First-principles data

Within r2SCAN+rVV10, Cs2Sr2BiAs [P4mm] is found to have a zz component of the Sr electric-field-gradient tensor in its principal axis system of -4.37 ×10²¹ V/m², an EFG asymmetry parameter η at the Sr site of 0.70, an abs(CQ) for Sr of 32.2 MHz, a highest zero-field quadrupole resonance frequency of the Sr nuclei of 5.15 MHz, a zz component of the Bi electric-field-gradient tensor in its principal axis system of 13.6 ×10²¹ V/m² and an EFG asymmetry parameter η at the Bi site of 0.00.
K4RuO5 [C2] was studied in DFT (r2SCAN), where its zz component of the Ru electric-field-gradient tensor in its principal axis system equals -25.8 ×10²¹ V/m², its EFG asymmetry parameter η at the Ru site equals 0.50, its abs(CQ) for Ru equals 287 MHz and its highest zero-field quadrupole resonance frequency of the Ru nuclei equals 82.3 MHz.
Within DFT (r2SCAN), ScTiRuRh [P4mm] is found to have a zz component of the Rh electric-field-gradient tensor in its principal axis system of -3.19 ×10²¹ V/m² and an EFG asymmetry parameter η at the Rh site of 0.00.
ordered Hg0.5Zn0.5Te [Pna21] was studied in r2SCAN+rVV10, where its zz component of the Zn electric-field-gradient tensor in its principal axis system equals 0.33 ×10²¹ V/m², its EFG asymmetry parameter η at the Zn site equals 0.39, its abs(CQ) for Zn equals 0.964 MHz and its highest zero-field quadrupole resonance frequency of the Zn nuclei equals 0.281 MHz.